We ran r2SCAN+rVV10 on monoclinic YSnVS₅ in P2₁/m and found that its net moment is 0.0 μB/atom.

When tetragonal Ti₂VRu₆Ge₃ in I4/mmm is calculated with GGA-PBEsol (remark: the magnetic order is undecided), the largest atomic moment is 0.89 μB, the magnetisation is 0.00 T, the size of the spin polarisation at Fermi level is 0.00 % and the lead of parallel spins over the best other order is -1 meV per magnetic atom.